DFT results

formula	symmetry	case	functional	remark	result
Au2In3	-	slab model of the (0001) surface, thickness ~13 Å, Cu replacing the outermost In atoms	GGA-PBEsol	-	D(E) averaged from about 0.2 eV below to about 0.2 eV above EF 0.333 states/eV per atom
CaRhZn	Pnma	(010) surface, 13.1 Å film	r²SCAN	-	surface energy γ 1.07 J/m²
monoclinic TaPd3	No. 11	-	PET-MAD-S 1.6 (machine-learned potential)	without LO-TO splitting	maximum zone-center phonon frequency (no LO-TO splitting) 220 cm-1
tetragonal CrAg3S4	No. 121	neutral Ag monovacancy (site 1 of 2), supercell of 32 atoms	GGA-PBEsol	-	D(E) averaged from about 0.4 eV below to about 0.4 eV above EF 0.368 states/eV per atom; spin polarisation near the Fermi level 56.23 %; net μ_spin per cell 2.966 Bohr magnetons; maximum atom-resolved spin moment 1.092 Bohr magnetons
tetragonal LiCd2GaSe4	No. 121	-	r²SCAN	-	K0 45 GPa
rhombohedral Sc6WO12	No. 148	Na dopant on a Sc site, 16.7% Na-doped	optB88-vdW	-	calculated largest gap near EF 2.512 eV; calculated occupied-unoccupied gap 0.315 eV
PbCdSe2	P63mc	(10-10) surface, 7.3 Å film	GGA-PBEsol	-	E_vac − E_VBM 5.28 eV
AgTlI2	I4/mcm	(100) surface, 4.1 Å film	GGA-PBEsol	-	E_vac − E_VBM 5.53 eV